[SevenNet-0 (machine-learned potential)] NbVP2 (Imm2), -3% biaxial strain in the (001) plane: energy difference ΔE with respect to the unstrained lattice = 22.62 meV atom⁻¹, avg. in-plane stress (+ = tension) = -8.057 GPa
[PBE+D3] InAl3O6 (R3), under biaxial strain of +2.4% in the (0001) plane: calculated min. direct gap = 3.387 eV